First-principles data

Formula	Symmetry	System	Method	Remark	Result	lab value
Pb$_{2}$CaBiBr$_{2}$Cl	P4/mmm	-	OFR2	-	formation energy per atom -1.03 eV atom⁻¹	-
In2Ga3As2Sb3	R3m	-	DFT (PBEsol)	-	formation energy per atom -0.12 eV atom⁻¹	-
Cs$_{2}$SrOsO$_{6}$	Fm-3m	-	r2SCAN+SOC	-	calculated lowest direct band-gap energy E$_{dir}$ 1.339 eV	-
LaThN$_{2}$I	P2$_{1}$/m	external pressure of 2 GPa	MACE-MPA-0 (machine-learned potential)	-	lowest zone-centre optic mode frequency (negative when imaginary) 40.49 cm-1	-
SrCa$_{5}$S$_{2}$Se$_{4}$	C2/m	-	r2SCAN meta-GGA	-	static dielectric constant κ 11.2	-
Li$_{2}$SiSSe$_{2}$	Imm2	-	DFT-LDA	-	calculated lowest direct band-gap energy E$_{dir}$ 0.421 eV	-
RhAlBr6	C2	on the lattice of RhAlCl6	HSE06+D3	-	lowest zone-centre optic mode frequency (negative when imaginary) 82.07 cm-1	-
Bi2Se3	P21/m	-1.5% biaxial strain in the (100) plane	r2SCAN meta-GGA	-	a 7.494 Å; lattice parameter b 4.100 Å; lattice parameter c 10.23 Å; density ρ 6.923 g/cm³; mean distance to the closest neighbouring atom 2.845 Å; minimum first-shell distance around Bi 2.841 Å	unstrained Bi2Se3 (tetradymite, R-3m): density = 7.51 g/cm³
PbB$_{2}$HfSe$_{6}$	R-3	-	HSE06 hybrid DFT	-	calculated band-gap energy 1.84 eV	-
Rb2CaCd2Te4	C2/m	-	HSE06 hybrid DFT	doubtful: it includes the strain energy of another functional's geometry	formation energy per atom -1.10 eV atom⁻¹	-
Cs$_{3}$Rb$_{3}$Cl$_{2}$Br$_{4}$	C2	-	r2SCAN meta-GGA	-	formation energy per atom -2.14 eV atom⁻¹	-
Sn2STe	Cm	-	HSE06 hybrid DFT	-	calculated band-gap energy 0.46 eV	-
ZrTi$_{2}$Se$_{6}$	R-3	+3% biaxial strain parallel to (0001)	r2SCAN+D3(BJ)	-	atomic volume 24.1 Å^3/atom	-
In$_{4}$TeSe$_{2}$S	Cm	-	rVV10	-	K$_{0}$ 26 GPa	-
Li$_{2}$AgPO$_{4}$	I-42m	-	mBJ	-	electron band mass 0.57 m_e	-
HgSnAs$_{2}$	I-42d	-	r2SCAN+D3(BJ)+SOC	-	formation energy per atom -0.06 eV atom⁻¹	-